Task: estimate the HSE06 result for the (Ag_Zn–Li_Zn) defect complex in wurtzite ZnO (lowest formation energy configuration for each q) (remark: the pair may not be bound; not checked against measurements).
Answer: (-1/-2) charge transition level above the VBM 1.77 eV, pressure coefficient of ε(-1/-2) − E_V 10 meV/GPa and pressure coefficient of the (-1/-2) transition level relative to the conduction band, as depth below the CBM 6 meV/GPa

Task: estimate the DD-RSH-CAM result for Sc_Ge in rutile GeO₂ (#136) (remark: less sure for a partly filled d or f shell; a charge may not be stable; the host's gap may be too wide; this method missed its lab check).
Answer: (+1/0) charge transition level above the VBM 1.20 eV, (+1/0) charge transition level below the CBM 4.00 eV, (0/-1) charge transition level above the VBM 1.42 eV and (0/-1) charge transition level below the CBM 3.77 eV